DFT results

Formula & Symmetry & Method & Remark & Result & experiment \\
\hline
TaNb2ReOs2 & P-3m1 & DFT (r2SCAN) & - & density 16.11 g/cm³; energy above competing phases 41 meV/atom; cohesive energy 7.73 eV/atom; states at Fermi level 0.73 per eV per atom & - \\
Tl2SnS3 & P21/m & DFT (r2SCAN) & - & density 6.56 g/cm³; energy above competing phases 13 meV/atom; cohesive energy 3.20 eV/atom & Tl2SnS3 (monoclinic, C2/m): density 6.3 g/cm³ (calculated from lattice parameters, X-ray density) \\
Au7Be & C2/m & DFT (r2SCAN) & - & density 17.30 g/cm³; energy above competing phases 46 meV/atom; states at Fermi level 0.27 per eV per atom & - \\
RbTbTe2 & R-3m & DFT (PBE) & 4f levels left out & calculated band gap 1.33 eV & - \\